DFT results

| compound | space group | theory | average volume per atom [Å³ per atom] |
|---|---|---|---|
| ordered Ga₀.₈Al₀.₂Sb₀.₈As₀.₂ | I4̄m2 | MACE-MPA-0 (machine-learned potential) | 28.6 |